Calculated properties

r2SCAN+rVV10 run on Zr₃PtNi₂Zn₃ (No. 157) finished: N(E) within ~0.4 eV of E_F = 0.655 states/eV per atom
GGA-PBEsol run on Sc₇Rh₂Se₂ (No. 44) finished: N(E) within ~0.4 eV of E_F = 0.821 states/eV per atom, isotropic shear modulus μ (Hill approximation) = 41.83 GPa, E_VRH = 109.0 GPa, VRH Poisson's ratio = 0.303, longitudinal sound velocity v_l (polycrystalline) = 5.318 km/s, aggregate shear-wave velocity V_S = 2.828 km/s
mBEEF run on CaAu2Ge2 (Fmmm) finished: N(E) within ~0.4 eV of E_F = 0.302 states/eV per atom
HSE run on EuFeO₃ (No. 62) (remark: not the ground state; doubtful: the run may have ended in a false, metastable or unconverged electronic or spin state) finished: N(E) within ~0.4 eV of E_F = 0.324 states/eV per atom, spin polarization ratio near the Fermi energy = 100 %
LDA run on TaPt₂SSe₅ (No. 156), As-for-S substitution, 1 in 4 finished: N(E) within ~0.4 eV of E_F = 0.300 states/eV per atom
HSE03 run on rock-salt ZrC, S-for-C substitution, 1 in 16 finished: N(E) within ~0.4 eV of E_F = 0.151 states/eV per atom
r2SCAN+rVV10+SOC run on Pt4SSe7 (P3m1) finished: N(E) within ~0.4 eV of E_F = 0.185 states/eV per atom
HSE run on SrAu₃Sn₃ (No. 59) finished: N(E) within ~0.4 eV of E_F = 0.291 states/eV per atom